First-principles data

Task: estimate the HSE result for a Cl atom occupying a C lattice site paired with a P atom occupying a Si lattice site (Cl$_{\mathrm{C}}$–P$_{\mathrm{Si}}$) in 4H-SiC (4H polytype, charge +1, spin 1/2, on the hexagonal site of C and the hexagonal site of Si, about Cs symmetry, nucleus: P with 3 C at 1.81 Å and 3 Si at 2.47 Å, part of the defect, 4.25 Å from the atom with the most spin).
Answer: net spin on the atom (in its Voronoi cell) 0.000 electrons

Q: What does r²SCAN on HSE06 geometries give for a substitutional In dopant paired with a Cr interstitial defect (In$_{\mathrm{Si}}$–Cr$_{\mathrm{i}}$) in Si (charge +1, spin 2, about Cs symmetry, nucleus: Si with 3 Si at 2.34 to 2.37 Å, 1 In at 2.58 Å and 1 Cr at 2.85 Å, 2.85 Å from the atom with the most spin)?
A: The net spin on the atom (in its Voronoi cell) is 0.058 electrons.

Task: estimate the r²SCAN on HSE06 geometries result for a Mg atom occupying an Al lattice site paired with an Y atom occupying an Al lattice site (Mg$_{\mathrm{Al}}$–Y$_{\mathrm{Al}}$) in alpha-Al$_2$O$_3$ (R$\bar{3}$c) (charge 0, spin 1/2, about C1 symmetry, nucleus: Al with 6 O at 1.80 to 1.99 Å, 1.97 Å from the atom with the most spin).
Answer: net spin on the atom (in its Voronoi cell) -0.007 electrons

Task: estimate the r²SCAN on HSE06 geometries result for a Ta atom occupying a Hf lattice site paired with an Y atom occupying a Hf lattice site (Ta$_{\mathrm{Hf}}$–Y$_{\mathrm{Hf}}$) in ferroelectric orthorhombic HfO$_2$ (charge +1, spin 1/2, about C1 symmetry, nucleus: Hf with 7 O at 2.03 to 2.28 Å, 4.53 Å from the atom with the most spin) (remark: the electron may be partly the host's own).
Answer: net spin on the atom (in its Voronoi cell) 0.000 electrons